Calculated properties

| Crystal | Space group | Case | Method | Result |
|---|---|---|---|---|
| CaZnO2 | Pmmn | - | PBEsol | lattice constant a 3.166 Å; lattice constant b 4.639 Å; lattice constant c 6.267 Å; density 4.959 g/cm³; mean distance to the nearest neighbour 2.164 Å; mean distance from O to its 6 nearest neighbours 2.261 Å |
| CaZn2O3 | P3m1, no. 156 | Ga dopant on a Zn site (site 2 of 2), 1 out of 8 | r2SCAN | lattice constant a 3.392 Å; lattice constant c 8.302 Å; mean distance from the doped site to its 4 nearest neighbours 1.920 Å; change in volume per atom 1.097 % |
| Sc4TaN5 | Immm, no. 71 | - | r2SCAN | lattice constant a 3.157 Å; lattice constant b 4.452 Å; lattice constant c 15.86 Å; density 6.418 g/cm³; mean distance to the nearest neighbour 2.218 Å; mean distance from N to its 6 nearest neighbours 2.234 Å |
| Cu2HgSnTe4 | I-42m | Au substituting for Sn, 1 in 4 | r2SCAN | lattice constant a 6.226 Å; lattice constant c 12.29 Å; mean distance from the doped site to its 4 nearest neighbours 2.687 Å; change in volume per atom -1.666 % |
| SnPt3S8 | - | sheet | HSE06 | lattice constant a 3.559 Å; lattice constant b 12.29 Å; height between the outermost atoms 2.795 Å |
| SrAl4O7 (strontium dialuminate) | C2/c, no. 15 | Hg dopant on an Al site (site 1 of 2), 1 out of 16 | HSE06 | lattice constant a 13.23 Å; lattice constant b 9.107 Å; lattice constant c 5.561 Å; mean distance from the doped site to its 4 nearest neighbours 2.150 Å; change in volume per atom 1.983 % |
| LaAgMo2O8 | I-4 | - | r2SCAN | lattice constant a 5.372 Å; lattice constant c 11.57 Å; density 5.639 g/cm³; mean distance to the nearest neighbour 1.902 Å; mean distance from Mo to its 4 nearest neighbours 1.781 Å |
| orthorhombic perovskite calcium titanium trioxide | - | Sr dopant on a Ca site, 1 out of 8 | r2SCAN | lattice constant a 5.457 Å; lattice constant b 7.651 Å; lattice constant c 5.393 Å; mean distance from the doped site to its 8 nearest neighbours 2.590 Å; change in volume per atom 1.051 % |